Computed values

| Crystal | Symmetry | Functional | Result |
|---|---|---|---|
| Ti3Mo2Ge3C8 | P3m1 | DFT (PBEsol) | DOS within ~0.4 eV of E_F 0.333 states/eV per atom; polycrystalline shear modulus in the Voigt-Reuss-Hill approximation 63.28 GPa; E_VRH 170.5 GPa; c11 303.5 GPa; c12 133.6 GPa; c13 112.3 GPa |
| AlTa3B8 | P6/mmm | DFT-LDA | DOS within ~0.4 eV of E_F 0.230 states/eV per atom |